Simulation summary

HfMoN2 (P-3m1, no. 164) by PET-OMAD-S (machine-learned potential) → elastic stiffness constant C44 182.8 GPa, ν_VRH 0.273, polycrystalline longitudinal sound velocity 6.448 km s⁻¹, transverse wave speed cT in a polycrystalline solid 3.605 km s⁻¹, θD^el 541.8 K
Hg2Pt (Fm-3m, no. 225) by DFT (PBE) → elastic stiffness constant C44 12.45 GPa
AgFeH6K2 (P4/mmm, no. 123) by PET-OMat-S (machine-learned potential) → elastic stiffness constant C44 23.12 GPa, ν_VRH 0.196, polycrystalline longitudinal sound velocity 4.493 km s⁻¹, transverse wave speed cT in a polycrystalline solid 2.763 km s⁻¹, θD^el 393.0 K
NTa (Fm-3m, no. 225), constrained to the ZrN lattice by DFT (PBE) → elastic stiffness constant C44 34.48 GPa, ν_VRH 0.353, polycrystalline longitudinal sound velocity 4.444 km s⁻¹, transverse wave speed cT in a polycrystalline solid 2.118 km s⁻¹, θD^el 308.7 K
HfO6Ta2 (I4/mmm, no. 139) by MACE-MPA-0 (machine-learned potential) → elastic stiffness constant C44 20.95 GPa
AlN4Y3 (P3m1, no. 156) by PET-OMAD-S (machine-learned potential) → elastic stiffness constant C44 67.36 GPa, ν_VRH 0.391, polycrystalline longitudinal sound velocity 5.517 km s⁻¹, transverse wave speed cT in a polycrystalline solid 2.334 km s⁻¹, θD^el 313.2 K
GaIn2Sb3 (I-4m2, no. 119) by DFT (PBEsol) (remark: doubtful) → elastic stiffness constant C44 28.56 GPa, ν_VRH 0.295, empirical-model Hv 3.242 GPa, polycrystalline longitudinal sound velocity 3.616 km s⁻¹, transverse wave speed cT in a polycrystalline solid 1.950 km s⁻¹, θD^el 202.9 K
CHf2N2Zr (I4/mmm, no. 139) by PET-OMat-S (machine-learned potential) → elastic stiffness constant C44 135.4 GPa, ν_VRH 0.232, polycrystalline longitudinal sound velocity 6.367 km s⁻¹, transverse wave speed cT in a polycrystalline solid 3.763 km s⁻¹, θD^el 540.2 K
VAlO3 (R32) by MACE-MPA-0 (machine-learned potential) → elastic stiffness constant C44 80.40 GPa
WNbO4 (P-421m) by CHGNet 0.3.0 (machine-learned potential) (remark: doubtful: it relaxed to a cell whose proportions differ from the given one's by over 8%) → elastic stiffness constant C44 38.40 GPa, ν_VRH 0.387
fcc Ba by DFT (PBEsol) → elastic stiffness constant C44 10.65 GPa, ν_VRH 0.268 [observed: Ba (bcc (A2), Im-3m): Poisson's ratio = 0.276]
AlGaIn2Se6 (P-6m2, no. 187) by MACE-MPA-0+D3(BJ) (machine-learned potential) → elastic stiffness constant C44 25.62 GPa, ν_VRH 0.395, polycrystalline longitudinal sound velocity 4.029 km s⁻¹, transverse wave speed cT in a polycrystalline solid 1.679 km s⁻¹, θD^el 195.0 K
Hg3S2Se (P3m1, no. 156) by DFT (PBE) (remark: doubtful) → elastic stiffness constant C44 12.73 GPa, ν_VRH 0.365, polycrystalline longitudinal sound velocity 2.996 km s⁻¹, transverse wave speed cT in a polycrystalline solid 1.382 km s⁻¹, θD^el 152.4 K
ordered Ba0.75Ca0.25H2 (Pm-3m, no. 221) by DFT (PBE) → elastic stiffness constant C44 19.86 GPa, ν_VRH 0.235, polycrystalline longitudinal sound velocity 4.129 km s⁻¹, transverse wave speed cT in a polycrystalline solid 2.430 km s⁻¹, θD^el 300.6 K
Al2LaO6Sc (P4/mmm, no. 123) by MACE-MPA-0+D3(BJ) (machine-learned potential) → elastic stiffness constant C44 104.5 GPa
AlGaNP (P3m1, no. 156) by DFT (PBEsol) → elastic stiffness constant C44 52.33 GPa